Compound; System; Functional; Remark; Result
amorphous phase of InGaZnO4 (3 K/ps quench); "O atom (bonded to 2 In and 2 Ga; 3.16 Å from the defect) at interstitial H (charge -1; as a hydroxyl; nearest metals Ga at 2.4 Å, Ga at 2.5 Å, Zn at 2.5 Å, Ga at 2.6 Å and In at 2.7 Å)"; HSE06 on r2SCAN geometries; "such values missed their lab check; a learned potential made the glass; metals trap two of the electrons, and in HSE06 such forms are almost never as stable as charge +1; includes a lasting rearrangement of the glass"; ¹⁷O quadrupole coupling constant (C_Q) 3.72 MHz
hydroxylated α-cristobalite SiO2(101) (single silanols, 4.9 OH/nm²); "surface O atom (bonded to H and Si, and to Hf of the adsorbate; level with the adsorbate-free surface's top heavy atom) beside the adsorbed product of the step Hf-O-H* + ZrCl4 → Hf-O-ZrCl3* + HCl (earlier: HfCl4 binds at O-H and loses Cl as HCl, then H2O replaces the grafted group's Cl with OH, releasing HCl (three times)), adsorption density 0.61 nm⁻²"; r2SCAN+rVV10; the product may have lower forms; "bonded O–H distance 0.98 angstrom; bonded O–Si distance 1.69 angstrom; substrate–adsorbate bond distance d(O–Hf) 2.27 angstrom"
BMe3 adsorbed on bare Ru(0001); adsorbed without dissociation, 0.99/nm²; rev-vdW-DF2; -; shortest H_ads–Ru_surf bond distance 1.89 angstrom
InMe3 adsorbed on fluorinated monoclinic HfO2(-111), with 18.3 F per nm²; coverage 0.76 per nm², reacted: split into InC2H6 (on F) and CH3 (on Hf), 1 In-C bond opened; r2SCAN+rVV10; "not checked against measurements; the surface is metastable, as it has a lower form; other products may be lower"; reactive adsorption energy E_ads vs. gas-phase adsorbate (more negative = stronger binding) -1.41 eV